Calculated properties

crystal	case	theory	remark	q at EF of the electrode [e]	number of electrons the electrode gains from the defect, from Bader analysis
oxygen vacancy in a TiN(001)/a-HfO2/TiN(001) electrode stack	5.5 Å from the electrode's outer plane at interface 2, in the amorphous HfO2, at a site bonded to 3 Hf, 8.6×10¹³ per cm²	LAK	one site in one model; includes another atom's leaving its site; another charge is nearly as low	0.00	0.01